First-principles data

When the Cd<sub>Si</sub> defect in 3C-SiC (defect density 1e20 cm-3, +1 charge state, 3 unpaired spins, 300 K, BTE-RTA, electron-phonon scattering not included) is calculated with PBEsol (partly with r2SCAN force constants) + T-matrix and Boltzmann transport (remark: the same calculation in r2SCAN missed its lab check on dopants that give free carriers; the defect's scattering is probably a little low; leaves out scattering by the defect's spin or reorientation; may not be converged in the phonon mesh; from a small supercell, whose images affect the defect strongly; sensitive to a small gap between the defect's levels), the phonon frequency (below which 50% of the heat is carried) is 2.9 THz and the phonon mean free path (below which 50% of the heat is carried) is 220 nm.